First-principles data

formula	symmetry	case	theory	remark	result
nickel monosilicide (NiSi)	#62	Ge–O complex, with Ge substituting for Si and O sitting off-center in the Ni vacancy,, isostructural with MnP, 96 atomic sites per supercell	RPBE on rescaled r2SCAN geometries	not checked against measurements; may include binding to the vacancy beside O	binding energy (of the most stable configuration found, positive if they attract) 0.278 eV
molybdenum (Mo)	#229	pair of substitutional chlorine (replacing molybdenum) and interstitial hydrogen atoms, pair at 2.17 Å in a cell of 108 lattice sites, no bridging host atoms, 3 Mo in the first shell of H	DFT (r2SCAN)	not checked against measurements	binding energy (positive if they attract) 0.517 eV
Cu	Fm-3m	Ni-C pair (Ni on Cu's site and interstitial C), 108-site supercell, 4.03 Å apart, sharing 1 host neighbour, C beside 6 Cu	RPBE on rescaled r2SCAN geometries	not checked against measurements; may not be converged with the k-mesh	binding energy (positive if they attract) -0.007 eV